DFT results

A (11-20) slab of rhombohedral AlCu<sub>3</sub>Ag<sub>4</sub> in R3m, no. 160 (5.6 Å film) was studied in LDA (remark: doubtful: it includes the strain energy of another functional's geometry), where its E<sub>surf</sub> equals 1.62 J m-2.
A (010) slab of orthorhombic NaC in Immm, no. 71 (10.8 Å film) was studied in LDA, where its ionization potential equals 5.28 eV.
orthorhombic Ga<sub>2</sub>NiSc in Cmcm, no. 63 was studied in HSE06 (remark: doubtful: it includes the strain energy of another functional's geometry), where its heat of formation equals -0.72 eV atom⁻¹.
Within HSE06, silicon on the copper site in tetragonal CuSrO<sub>2</sub> (12.5% Si) (remark: doubtful: the cell isn't fully relaxed) is found to have a density of electronic states g(E) within roughly 0.4 eV on either side of the Fermi level of 0.161 states/eV per atom.